First-principles data

Crystal	Case	Theory	Remark	Result
Y2C(0001)/SrTl(111) junction	-	r2SCAN+rVV10	-	work of separation 1.70 J/m²; minimum interfacial distance 3.06 Å; ΔΦ (Y2C relative to SrTl) 0.34 eV
W(110)/Mo-terminated MoC(0001) interface	-	r2SCAN+rVV10	-	work of separation 6.19 J/m²; work of adhesion Wad (at most 2γ_metal) 6.19 J/m²; contact angle 54 deg; film–substrate separation 2.33 Å
crystalline Nb3ScC4 electrode on amorphous HfO2	-	r2SCAN meta-GGA	a learned potential made the glass; this method failed its lab check	EWF 4.266 eV
F as an interstitial at the interface of C54-TiSi2(311) on Si(111)	0.43×10¹⁴ per cm²	r2SCAN meta-GGA	another sort of site lies lower; the contact is strongly strained; an idealized interface; this method failed its lab check	E(impurity at interface) − E(impurity in bulk Si) -1.36 eV; segregation energy from bulk C54-TiSi2 -2.06 eV